[DFT-r2SCAN] monoclinic CeYW2N6 (space group Cm) (remark: the magnetic order is undecided): net magnetization = 0.00 Bohr magnetons per atom
[DFT-PBE] orthorhombic Ta5RuB4 (space group Pmmn): net magnetization = 0.00 Bohr magnetons per atom
[DFT-r2SCAN] rhombohedral V3Re3FeSi (space group R3m): net magnetization = 0.00 Bohr magnetons per atom
[r²SCAN+rVV10] monoclinic AgPb2YSe4 (space group C2/m): net magnetization = 0.00 Bohr magnetons per atom
[DFT-PBEsol] Ti5ZnSb3 (space group P63/mcm): net magnetization = 0.00 Bohr magnetons per atom
[DFT-r2SCAN] trigonal Li2EuSiO4 (space group P3121): net magnetization = 0.88 Bohr magnetons per atom
[DFT-PBE] K2CrS2 (space group Immm): net magnetization = 0.00 Bohr magnetons per atom
[DFT-r2SCAN] rhombohedral CaReO3 (space group R-3c): net magnetization = 0.00 Bohr magnetons per atom